Crystal & Method & Result \\
\hline
Σ3 (112) twin boundary in copper & PET-MAD (a learned potential, grain ang: 20, relaxed ang: 16) & boundary energy 0.647 J/m²; excess volume 0.0812 Å \\
one antimony atom moving along the Si⁰–Si⁺¹–O pathway at the model A interface between (111) silicon and SiO$_2$ (entry 40, with a 2.33 Å Si–Si bond and a 140° Si–O–Si angle) & PET-MAD (a learned potential) & energy change in the hop -0.500 eV; migration barrier 0.949 eV \\
Li hopping along O-Si⁴⁺-O at a Si(110)/SiO2 interface, model H (around 5: Si-O-Si 114° and 134°) & PET-MAD (a learned potential, repeats: 2x2x1) & energy change in the hop 0.543 eV; migration barrier 1.00 eV \\
Σ17(223) copper grain boundary with silicon atoms occupying interstices 1 and 2 & r2SCAN (relaxing) & segregation energy per defect -0.0568 eV; boundary energy 0.645 J/m²; excess volume 1.02 Å; specific resistance 0.3829 fΩ m² \\